* Al4Ni3Ag (R-3m, rhombohedral): PBEsol (remark: doubtful: it includes the strain energy of another functional's geometry) mixing energy relative to AlAg and AlNi in the R-3m structure 54.03 meV per atom